Simulation summary

Task: estimate the r2SCAN meta-GGA result for LaNiMn2N3 [P4/nmm].
Answer: mean atomic volume 12.3 A^3/atom

Q: What does r2SCAN+U+rVV10 give for V2WO7 [#4]?
A: The computed electronic band gap is 0.00 eV.

Q: What does r2SCAN+U+rVV10 give for Bi2FeO5 [#36]?
A: The computed minimum direct band gap is 0.37 eV.

Q: What does diffusion Monte Carlo on cohesion (with LDA's fixed nodes, against r2SCAN) give for aluminum monoxycarbide (Al2CO) [#122]?
A: The diffusion Monte Carlo correction to the cohesive energy is -0.05 eV per atom.

Q: What does r2SCAN meta-GGA give for BaScCo3 [R3m]?
A: The mean atomic volume is 24.9 A^3/atom.

Task: estimate the r2SCAN meta-GGA result for the (312) surface of Cu2MgIn2S5 [Cm].
Answer: specific surface energy 0.56 J m⁻²

Q: What does r2SCAN meta-GGA give for SrIn2RuO6 [#173] (remark: the magnetic order is undecided)?
A: The net spin moment is 0.20 Bohr magnetons per atom.

Q: What does r2SCAN meta-GGA give for diiron silicide (Fe2Si) [#164]?
A: The mean atomic volume is 10.6 A^3/atom.